Simulation summary

## YSO [Cmce]
r2SCAN+D3(BJ) results
ΔHf: -3.00 eV/atom